Calculated properties

Formula & System & Theory & Valence band maximum below the vacuum level [eV] \\
\hline
Zr2SSe3 & 2D sheet & HSE06 & 6.35 \\
AlN & sheet & revPBE+D3 & 5.24 \\
Sb2Te3 & sheet, +1.6% uniaxial strain along a shortest lattice vector, other dimensions held & HSE06@PBE & 5.25 \\
GeSe & sheet, +1% biaxial strain in its plane & LDA & 4.59 \\